PET-MAD-S 1.6 (machine-learned potential) run on Cl₃K₂Rb (space group Immm) finished: heat of formation = -2.25 eV atom⁻¹
HSE06 run on Al4NPAs2 (space group I-42m) finished: computed band-gap energy = 1.29 eV
r2SCAN run on CsNO₂ (space group P3₁21), Ge incorporated on the N sublattice, doped with 16.7% germanium finished: total magnetization of the cell = 1 μB, highest spin moment of any atom = 0.215 μB
HSE06 run on GeO₄V (space group I4̄), neutral vacancy on the vanadium sublattice, 30-atom host supercell finished: computed widest gap in the density of states around EF = 2.152 eV, computed occupied-unoccupied gap = 2.152 eV, total magnetization of the cell = 0.000 μB, highest spin moment of any atom = 0.000 μB
PBEsol run on Ag₅Sc₆Sn(001) (space group Immm), 21.7 Å slab finished: N(E) within ~0.2 eV of EF = 0.996 states/eV per atom
N12 run on NbPd₆Sc (space group P4/mmm), Ni incorporated on the Pd sublattice (next to 4 Nb and 8 Pd), substitution level 1/24 finished: N(E) within ~0.4 eV of EF = 0.549 states/eV per atom
HSE06 run on Mo₂NbW(110) (space group F4̄3m), 9.0 Å slab (remark: doubtful: it includes the strain energy of another functional's geometry) finished: E_surf = 3.22 J/m^2
PBEsol run on AgSe₂Y (space group P3̄m1) (remark: without LO-TO splitting) finished: highest-frequency Γ mode without LO–TO splitting = 203 cm⁻¹
r²SCAN+D3(BJ) run on InPd₂Zn (space group P4/mmm), Cd incorporated on the In sublattice, substitution level 1/8 finished: N(E) within ~0.4 eV of EF = 0.359 states/eV per atom
r²SCAN+D3(BJ)-ATM+SOC run on Ba2Zn4InGe3 (space group P-4m2), Cd substituting for In, 1 in 4 (remark: doubtful: it includes the strain energy of another functional's geometry) finished: substitution energy E_sub = 0.40 eV
r2SCAN run on SZr₂ (space group Cmcm) finished: a = 3.446 Å, b-axis length = 5.968 Å, lattice parameter c = 11.92 Å, mass density = 5.810 g/cm^3, avg. NN distance rNN = 2.654 Å, mean S–neighbor distance (6 nearest neighbors) = 2.654 Å
r2SCAN run on C₅Si₄W (space group R3m), vanadium incorporated on the W sublattice, substitution level 1/4 finished: substitution energy E_sub = -1.25 eV
optB86b-vdW run on TaAg4 (space group I4/m) finished: N(E) within ~0.4 eV of EF = 0.718 states/eV per atom
HSE06 run on Pb₄S₃Te (space group Amm2), neutral Pb on the Te site, 32-atom supercell, elemental reference states (remark: doubtful: it includes the strain energy of another functional's geometry) finished: formation energy = 2.81 eV
PBEsol run on CrIrMnSi (space group F4̄3m) (remark: doubtful) finished: Debye characteristic temperature from elastic data = 447.7 K
r2SCAN run on Cu2CdGeS3Se (space group Cm), (010) surface, 3.9 Å film finished: E_surf = 0.53 J/m^2
v2-sregTM run on In₂MgRh₃(010) (space group Cmmm), 20.1 Å slab finished: work function φ = 4.45 eV
r2SCAN run on ilmenite-type CuO₃V (space group R3̄) finished: electron effective mass = 1.71 m_0
r2SCAN run on GeTaV(100) (space group P4/nmm), 7.1 Å slab finished: N(E) within ~0.2 eV of EF = 0.778 states/eV per atom
HSE06 run on SrSn2Se3 (space group P-3m1), neutral Sr interstitial, 24-atom cell, from the pure elements (remark: doubtful: it includes the strain energy of another functional's geometry) finished: formation energy = -1.02 eV
HSE06+D3 run on Se₂Sn (space group R3̄m), free-standing 2D crystal, 5-layer stack finished: computed band-gap energy = 1.21 eV; vs measured: bulk Se2Sn (P-3m1): band gap 1.02 eV
vdW-DF3-opt1 run on BaNb₄O₆ (space group P4/mmm), Pb incorporated on the Nb sublattice (5-fold site), substitution level 1/16 finished: N(E) within ~0.4 eV of EF = 0.252 states/eV per atom
PET-MAD-S 1.6 (machine-learned potential) run on Ag₄AlAu₅ (space group P4/mmm) finished: bulk modulus = 105 GPa
r²SCAN+rVV10 run on Mo₆V(101̄1) (space group R3̄m), 7.5 Å slab finished: N(E) within ~0.2 eV of EF = 0.814 states/eV per atom